Formula, Space group, System, Theory, Result
Rb2LiAlF6, P-3m1, -, HLE16, electron effective mass 0.64 m₀
Mg8LaAg4, I4/mmm, "neutral lanthanum vacancy (V_La), vs. pure elements, 52 atoms/cell", DFT-PBEsol, defect formation energy 2.24 eV